Calculated properties

compound, symmetry, case, functional, result
LiTlTe2, I-42d, "temperature: 600, bands: hse06, carriers: holes, doping: 19", "AMSET without the carriers' screening of phonons (r2SCAN's bands fitted to HSE06's, with spin-orbit coupling)", "thermoelectric power from AMSET for 10¹⁹ holes/cm³ at 600 K 394 uV/K; p-type PF_max (AMSET, 600 K) 10.5 μW/(cm K²); (S²σ)_max for hole doping along the highest-PF axis (AMSET, T = 600 K) 10.6 μW/(cm K²); ratio of the maximum p-type power factor along the best axis to the worst-axis power factor at the same carrier concentration (AMSET, 600 K) 1.0; ZT_max (p-type, T = 600 K, κ_ph assumed) 0.44"
Se8S, P1, "temperature: 600, bands: hse06, carriers: holes, doping: 19", "AMSET without the carriers' screening of phonons (r2SCAN's bands fitted to HSE06's, with spin-orbit coupling)", "thermoelectric power from AMSET for 10¹⁹ holes/cm³ at 600 K 490 uV/K; p-type PF_max (AMSET, 600 K) 25.4 μW/(cm K²); (S²σ)_max for hole doping along the highest-PF axis (AMSET, T = 600 K) 36.4 μW/(cm K²); ratio of the maximum p-type power factor along the best axis to the worst-axis power factor at the same carrier concentration (AMSET, 600 K) 1.8; ZT_max (p-type, T = 600 K, κ_ph assumed) 1.00"
AgInS2, P-4m2, "temperature: 600, bands: hse06, carriers: holes, doping: 19", "AMSET without the carriers' screening of phonons (r2SCAN's bands fitted to HSE06's, with spin-orbit coupling)", "thermoelectric power from AMSET for 10¹⁹ holes/cm³ at 600 K 456 uV/K; p-type PF_max (AMSET, 600 K) 10.7 μW/(cm K²); (S²σ)_max for hole doping along the highest-PF axis (AMSET, T = 600 K) 12.6 μW/(cm K²); ratio of the maximum p-type power factor along the best axis to the worst-axis power factor at the same carrier concentration (AMSET, 600 K) 1.9; ZT_max (p-type, T = 600 K, κ_ph assumed) 0.45"
Ga2Te3, I-42d, "temperature: 600, bands: hse06, carriers: holes, doping: 19", "AMSET without the carriers' screening of phonons (r2SCAN's bands fitted to HSE06's, with spin-orbit coupling)", "thermoelectric power from AMSET for 10¹⁹ holes/cm³ at 600 K 390 uV/K; p-type PF_max (AMSET, 600 K) 8.8 μW/(cm K²); (S²σ)_max for hole doping along the highest-PF axis (AMSET, T = 600 K) 11.6 μW/(cm K²); ratio of the maximum p-type power factor along the best axis to the worst-axis power factor at the same carrier concentration (AMSET, 600 K) 3.6; ZT_max (p-type, T = 600 K, κ_ph assumed) 0.42"
CdSeS, P213, "temperature: 600, bands: hse06, carriers: holes, doping: 19", "AMSET without the carriers' screening of phonons (r2SCAN's bands fitted to HSE06's, with spin-orbit coupling)", "thermoelectric power from AMSET for 10¹⁹ holes/cm³ at 600 K 438 uV/K; p-type PF_max (AMSET, 600 K) 18.4 μW/(cm K²); (S²σ)_max for hole doping along the highest-PF axis (AMSET, T = 600 K) 18.4 μW/(cm K²); ratio of the maximum p-type power factor along the best axis to the worst-axis power factor at the same carrier concentration (AMSET, 600 K) 1.0; ZT_max (p-type, T = 600 K, κ_ph assumed) 0.69"
Lu3Au3Bi2Sb2, I213, "temperature: 600, bands: hse06, carriers: holes, doping: 19", "AMSET without the carriers' screening of phonons (r2SCAN's bands fitted to HSE06's, with spin-orbit coupling)", "thermoelectric power from AMSET for 10¹⁹ holes/cm³ at 600 K 404 uV/K; p-type PF_max (AMSET, 600 K) 47.2 μW/(cm K²); (S²σ)_max for hole doping along the highest-PF axis (AMSET, T = 600 K) 47.2 μW/(cm K²); ratio of the maximum p-type power factor along the best axis to the worst-axis power factor at the same carrier concentration (AMSET, 600 K) 1.0; ZT_max (p-type, T = 600 K, κ_ph assumed) 1.08"
CaPb3Te4, Pm-3m, "temperature: 600, bands: hse06, carriers: holes, doping: 19", "AMSET without the carriers' screening of phonons (r2SCAN's bands fitted to HSE06's, with spin-orbit coupling)", "thermoelectric power from AMSET for 10¹⁹ holes/cm³ at 600 K 224 uV/K; p-type PF_max (AMSET, 600 K) 24.9 μW/(cm K²); (S²σ)_max for hole doping along the highest-PF axis (AMSET, T = 600 K) 24.9 μW/(cm K²); ratio of the maximum p-type power factor along the best axis to the worst-axis power factor at the same carrier concentration (AMSET, 600 K) 1.0; ZT_max (p-type, T = 600 K, κ_ph assumed) 0.46"
RaBa2SrCe3ThAs8, C2/m, "temperature: 600, bands: hse06, carriers: holes, doping: 19", "AMSET without the carriers' screening of phonons (r2SCAN's bands fitted to HSE06's, with spin-orbit coupling)", "thermoelectric power from AMSET for 10¹⁹ holes/cm³ at 600 K 501 uV/K; p-type PF_max (AMSET, 600 K) 20.2 μW/(cm K²); (S²σ)_max for hole doping along the highest-PF axis (AMSET, T = 600 K) 20.9 μW/(cm K²); ratio of the maximum p-type power factor along the best axis to the worst-axis power factor at the same carrier concentration (AMSET, 600 K) 1.1; ZT_max (p-type, T = 600 K, κ_ph assumed) 0.75"
SiAsTe3, R-3, "temperature: 600, bands: hse06, carriers: holes, doping: 19", "AMSET without the carriers' screening of phonons (r2SCAN's bands fitted to HSE06's, with spin-orbit coupling)", "thermoelectric power from AMSET for 10¹⁹ holes/cm³ at 600 K 433 uV/K; p-type PF_max (AMSET, 600 K) 13.3 μW/(cm K²); (S²σ)_max for hole doping along the highest-PF axis (AMSET, T = 600 K) 13.5 μW/(cm K²); ratio of the maximum p-type power factor along the best axis to the worst-axis power factor at the same carrier concentration (AMSET, 600 K) 1.1; ZT_max (p-type, T = 600 K, κ_ph assumed) 0.60"
Cu3Au3Nb2Se8, R3m, "temperature: 600, bands: hse06, carriers: holes, doping: 19", "AMSET without the carriers' screening of phonons (r2SCAN's bands fitted to HSE06's, with spin-orbit coupling)", "thermoelectric power from AMSET for 10¹⁹ holes/cm³ at 600 K 483 uV/K; p-type PF_max (AMSET, 600 K) 31.1 μW/(cm K²); (S²σ)_max for hole doping along the highest-PF axis (AMSET, T = 600 K) 34.1 μW/(cm K²); ratio of the maximum p-type power factor along the best axis to the worst-axis power factor at the same carrier concentration (AMSET, 600 K) 1.4; ZT_max (p-type, T = 600 K, κ_ph assumed) 1.17"
BiNb3SbTe5, Fmm2, "temperature: 600, bands: hse06, carriers: holes, doping: 19", "AMSET without the carriers' screening of phonons (r2SCAN's bands fitted to HSE06's, with spin-orbit coupling)", thermoelectric power from AMSET for 10¹⁹ holes/cm³ at 600 K 448 uV/K
TlAu2InTe4, I222, "temperature: 600, bands: hse06, carriers: holes, doping: 19", "AMSET without the carriers' screening of phonons (r2SCAN's bands fitted to HSE06's, with spin-orbit coupling)", "thermoelectric power from AMSET for 10¹⁹ holes/cm³ at 600 K 475 uV/K; p-type PF_max (AMSET, 600 K) 18.7 μW/(cm K²); (S²σ)_max for hole doping along the highest-PF axis (AMSET, T = 600 K) 32.1 μW/(cm K²); ratio of the maximum p-type power factor along the best axis to the worst-axis power factor at the same carrier concentration (AMSET, 600 K) 4.4; ZT_max (p-type, T = 600 K, κ_ph assumed) 0.75"